Simulation summary

crystal & space group & case & functional & energy of substitution [eV] \\
\hline
In5Al3N8 & Pm & S substituting for N (site 1 of 6), 1 in 16 & DFT-r2SCAN & 1.07 \\